Simulation summary

Rb12IClBr10 (space group C2/m) by PET-MAD-S 1.6 (machine-learned potential) -> atomic volume 35.7 Å3/atom